Computed values

crystal	case	functional	remark	ΔE_ads for the molecularly adsorbed state (negative = stable) [eV]
noncrystalline SiO2 with a surface Si-CH3 concentration of 4.1 per nm²	butanethiol adsorbed, 1.45 nm² surface unit cell	ωB97M-V//r²SCAN+rVV10	not checked against measurements; one patch of a glass that a learned potential made; the slab may have a lower form	-0.66